DFT results

With PBEsol, we obtain for the (110) surface of V$_5$MnFe$_4$ in P4/mmm (4.0 Å thick) (remark: doubtful) a largest single-site spin moment (m$_{max}$) of 0.161 μ_B.
Calculations on the (010) surface of Cs$_2$NH$_5$ in Cm (10.9 Å thick) with r2SCAN yield a surface energy per unit area of 0.2 J/m2.
Calculations on a (110)-oriented film of PdCu$_4$Zn$_5$ (thickness: approx. 8 Å) with SG4 yield an electron work function of 4.6 eV.
Calculations on CoPt$_3$Cu$_8$Al$_2$ in Pm with PBEsol yield an avg. distance from Pt to its 12 NNs of 2.683 Å and an avg. distance from Co to its 12 NNs of 2.668 Å.
Calculations on the (100) surface of EuCoGe3 in I4mm (4.2 Å film) with HSE06 yield an electronic density of states near the Fermi level (within about 0.2 eV) of 0.391 states/eV per atom and a largest single-site spin moment (m$_{max}$) of 6.943 μ_B.
With PET-MAD-S 1.6 (machine-learned potential), we obtain for the (100) surface of BaLaSi$_2$ in Cmcm (6.8 Å thick) a surface energy per unit area of 1.1 J/m2.
With PBEsol+D3(BJ), we obtain for the (11-20) surface of SrSn2Ge2 in P-3m1 (9.6 Å film) an electron work function of 3.8 eV.
With PBEsol, we obtain for the (100) surface of Sc2SbSe in Pnma (13.5 Å film) an electronic density of states near the Fermi level (within about 0.2 eV) of 0.582 states/eV per atom.
Calculations on the (100) surface of YAu in Cmcm (7.4 Å film) with r2SCAN+SOC yield an electron work function of 3.3 eV.
Calculations on AuCu$_2$Zn in I4/mmm with r2SCAN yield a calculated band-gap energy of 0.0 eV.
With HSE06, we obtain for Cu$_2$Cd$_3$HgGa$_2$Se$_8$ in C2 a calculated band-gap energy of 1.1 eV.
Calculations on Sn substituting for V in WV2O6 in P42/mnm (1 in 8) with r2SCAN yield a substitutional energy of 2.8 eV.
With HSE06, we obtain for the (10$\bar{1}$0) surface of CoNiGe in P$\bar{6}$2m (11.4 Å thick) a magnetization M of 0.6 μ_B/atom.
With r2SCAN+D3(BJ)-ATM, we obtain for AgIn in P6/mmm an electronic density of states near the Fermi level (within about 0.4 eV) of 0.338 states/eV per atom.
With PBEsol, we obtain for V$_2$WMo$_2$ in R$\bar{3}$m (remark: without LO-TO splitting) a highest optical phonon frequency at Γ of 281 cm⁻¹.
With r2SCAN+D3(BJ), we obtain for PtTa$_2$S$_4$Se$_2$ in C2/m a ρ of 7.694 g/cc, a mean NN distance of 2.423 Å, a unit-cell parameter a of 12.18 Å, a b of 3.305 Å, a lattice constant c of 9.964 Å and a cell angle beta (conventional cell) of 114.9 deg.
Calculations on a neutral Si interstitial in Zn$_2$Si$_3$O$_8$ in C2/m (39-atom cell, chemical potentials of the pure elements) with SevenNet-l3i5+D3(BJ) (machine-learned potential) yield a formation energy of 0.7 eV.
Calculations on LaSc$_5$Zn$_4$ in P4/mmm with HSE06 (remark: doubtful: it includes the strain energy of another functional's geometry) yield a heat of formation of -0.3 eV atom⁻¹.
With HSE06+D3, we obtain for InGeTe$_3$ in R$\bar{3}$ a calculated direct gap E$_g$,dir of 1.332 eV.
Calculations on the (110) surface of ScSbSe in P4/nmm (10.7 Å film) with HSE06 (remark: doubtful) yield an electron work function of 3.6 eV.
Calculations on a N dopant on an O site in caesium uranyl chloride (Cs$_2$UO$_2$Cl$_4$) in C2/m (25% N substitution) with PBEsol yield a unit-cell parameter a of 11.88 Å, a b of 7.576 Å, a lattice constant c of 5.827 Å, an average distance from the dopant site to its nearest neighbor of 1.791 Å and a change in cell volume per atom of -0.230 %.
With r2SCAN+rVV10, we obtain for the neutral Cu interstitial in Mn$_2$GeI$_6$ in P$\bar{3}$1m (27-atom cell, chemical potentials of the pure elements) (remark: not the ground state) a formation energy of 2.1 eV.
With HSE06, we obtain for BaTa$_2$Se$_5$S in Cm an electron band mass of 0.81 m0.
Calculations on ZrTi$_2$C$_3$ in I4/mmm with LDA (remark: doubtful: it includes the strain energy of another functional's geometry) yield a heat of formation of -0.8 eV atom⁻¹.
With r2SCAN, we obtain for a neutral Se monovacancy (next to 3 Cd and 1 Hg) in Cd$_4$HgS$_2$Se$_3$ in Cm (30-atom cell, chemical potentials of the pure elements) a formation energy of 2.1 eV.
With MACE-MPA-0 (machine-learned potential), we obtain for La$_2$YNi$_2$B$_2$N$_3$ in I4/mmm a bulk elastic modulus of 125 GPa.
Calculations on TiMo$_6$ in Fmmm with PBEsol yield a bulk elastic modulus of 250 GPa.
With PBEsol, we obtain for Ag$_7$Al$_3$ in P$\bar{1}$ (remark: doubtful) an electronic density of states near the Fermi level (within about 0.2 eV) of 0.237 states/eV per atom.
With r2SCAN, we obtain for a Li dopant on a Zn site (site 3 of 6) in Mg$_2$Zn$_6$S$_5$Se$_3$ in P3m1 (1 of 18 replaced) a calculated largest E$_g$ near the Fermi energy of 2.078 eV and a calculated HOMO-LUMO gap of 0.000 eV.
With r2SCAN, we obtain for Sc$_5$RhGa$_4$ in P4/mmm (remark: doubtful) an electronic density of states near the Fermi level (within about 0.2 eV) of 0.414 states/eV per atom.
With r2SCAN, we obtain for a neutral Al monovacancy (site 2 of 5) in Ga$_3$Al$_5$PAs$_7$ in Pm (32-atom cell, chemical potentials of the pure elements) a formation energy of 4.9 eV.
Calculations on a neutral Sn monovacancy in Mg$_3$CdSn$_2$O$_8$ in C2/m (28-atom host supercell) with TASK yield a calculated largest E$_g$ near the Fermi energy of 2.691 eV and a calculated HOMO-LUMO gap of 0.000 eV.